First-principles data

[G0W0@r2SCAN] layered monoclinic GeS2, on the r2SCAN+rVV10 structure: calculated least direct gap = 4.10 eV
[hybrid DFT (HSE06)] BaMnF4 in Cmc21: calculated least direct gap = 5.24 eV
[DFT (PBEsol)] NbS2Cl2 in C2/m, No. 12: calculated least direct gap = 1.44 eV
[hybrid DFT (HSE06)] K2CuNbS4 in Fddd, No. 70: calculated least direct gap = 3.21 eV